Simulation summary

We ran r²SCAN on PtScSr (space group P4/nmm, No. 129) and found that its mean Bader basin volume (Sr) is 23.4 Å³, its mean Bader basin volume (Sc) is 12.4 Å³ and its mean Bader basin volume (Pt) is 45.6 Å³. We ran r²SCAN on CrMn3Ir12 (space group P4/mmm) and found that its mean Bader charge (Cr) is 1.15 e, its mean Bader charge (Mn) is 1.02 e and its mean Bader charge (Ir) is -0.35 e. When GaNbTaC (space group P-3m1, No. 164) is calculated with r²SCAN, the theoretical band gap with spin-orbit coupling is 0.00 eV. We ran r²SCAN on CuPd2Y (space group I4/mmm, No. 139) and found that its colour CIELAB (L*) is 75, its colour CIELAB (a*) is -2, its colour CIELAB (b*) is -1 and its colour CIELAB (C*) is 2. When CuNi3Ca3 (space group Cmcm, No. 63) is calculated with r²SCAN, the interband ε2 (3 eV) is 9.8 and the interband ε2 (5 eV) is 3.6. We ran r²SCAN on L21 FeRu2Si and found that its mean Bader charge (Ru) is -0.61 e, its mean Bader charge (Fe) is 0.70 e and its mean Bader charge (Si) is 0.52 e. We ran r²SCAN on Cu2FrF6 (space group I41/amd, No. 141) and found that its volume is 15.0 Å³/atom. When KNpN2 (space group C2/m) is calculated with r²SCAN, the electron density of states mass is 11 m_e, the effective density of conduction states at 300 K is 9.7e+20 per cm³, the distance to the next conduction band of its spin is 0.24 eV, the hole density of states mass is 29 m_e, the effective density of valence states at 300 K is 4e+21 per cm³ and the distance to the next valence band of its spin is 0.00 eV. We ran r²SCAN on IrMgBi2O6 (space group P21/c, No. 14) and found that its resistivity times mean free path along worst axis is 386 ×10⁻¹⁶ Ω m² and its spin polarisation of current is -100 %. We ran r2SCAN+rVV10 on NbFe2Te3 (space group P21/m, No. 11) and found that its shear modulus is 20.1 GPa, its Young's modulus is 49.5 GPa, its Poisson ratio is 0.23, its density is 6.74 g/cm³, its hydrostatic bulk modulus is 27.0 GPa and its universal anisotropy index is 2.7. We ran r2SCAN+rVV10 on InTlNa2Se4 (space group I-4, No. 82) and found that its bulk modulus is 23 GPa. We ran r²SCAN on Pt2RuPa (space group P4/mmm, No. 123) and found that its nearest neighbours (Pa–Ru) is 2.83 Å and its nearest neighbours (Pt–Pt) is 2.83 Å. We ran HSE on TiLi2Cs2Te4 (space group C222, No. 21) and found that its theoretical least direct gap is 2.10 eV, its theoretical band gap with spin-orbit coupling is 1.95 eV and its theoretical least direct gap with spin-orbit coupling is 2.07 eV. We ran r²SCAN on Y6CuAg5 (space group Immm) and found that its permittivity at 633 nm (ε1) is -3.5 and its permittivity at 633 nm (ε2) is 6.1. When CdSiSb2 (space group I-42d, No. 122) is calculated with r2SCAN+SOC, the valence split off energy is 0.64 eV, the valence spin splitting is 12 meV, the valence spin splitting coefficient α is 0.57 eV Å and the conduction spin splitting is 0.00 meV. When C7H5F2NO (space group P21, No. 4) is calculated with r2SCAN+rVV10, the elastic constant (C46) is 3.3 GPa. When Ca3SbP (space group Pmma) is calculated with r2SCAN+rVV10, the interband ε2 (3 eV) is 9.4 and the interband ε2 (5 eV) is 7.2. When La3Co3Ag (space group P63/m) is calculated with r²SCAN, the magnetic moment is 0.00 μB/atom. We ran r²SCAN on MgGeSe2 (space group P-3m1, No. 164) and found that its bulk over shear modulus is 1.69, its longitudinal sound speed is 4.86 km/s, its transverse sound speed is 2.79 km/s, its mean sound speed is 3.10 km/s, its Debye temperature is 330 K and its minimum lattice thermal conductivity is 0.74 W/(m K). We ran r2SCAN+U on Ti2Mn2LaSr3O12 (space group P1, No. 1) and found that its formation energy is -3.12 eV/atom. We ran r²SCAN on Fe2Dy2Si2C (space group C2/m, No. 12) (remark: With all its spins parallel, the crystal lies 37 meV per spin above this order in r2SCAN, which is far less than in the model. So its spins don't follow the model, and none of these values can be relied on) and found that its Curie Weiss temperature without 4f moments is -748 K. When Zn10MgSr (space group Pmmm, No. 47) is calculated with r²SCAN, the states at the Fermi level is 0.27 per eV per atom. When NaPuAsO (space group P4/nmm) is calculated with r²SCAN, the states at Fermi level with spin-orbit coupling is 0.53 per eV per atom. When RhSc2Y (space group Immm, No. 71) is calculated with r²SCAN, the field gradient Vzz (Y) is -5.58 ×10²¹ V/m², the field gradient's asymmetry (Y) is 0.27, the field gradient Vzz (Sc) is 3.31 ×10²¹ V/m², the field gradient's asymmetry (Sc) is 0.46, the quadrupole coupling size (Sc) is 17.6 MHz and the highest NQR line (Sc) is 3.69 MHz.